compound, symmetry, method, result
CsCmW₂O₈, C2/c, DFT-r2SCAN, nearest neighbours (W–O) 1.77 Å; nearest neighbours (Cm–O) 2.38 Å; nearest neighbours (Cs–O) 2.97 Å
La₃Pd₄Au₂, C2/m, DFT-r2SCAN, volume 23.0 Å³/atom
Y₃Pt₇Ga₄, C2/m, DFT-r2SCAN, plasma frequency 3.05 eV; rms Fermi velocity 3.97 ×10⁵ m/s; resistivity times mean free path 23.2 ×10⁻¹⁶ Ω m²; lowest plasma frequency 2.50 eV; highest plasma frequency 3.50 eV; resistivity times mean free path along best axis 18.4 ×10⁻¹⁶ Ω m²
HfAu4In, C2/m, DFT-r2SCAN, nearest neighbours (Au–Au) 2.86 Å; nearest neighbours (Hf–Au) 2.86 Å; nearest neighbours (Au–In) 2.89 Å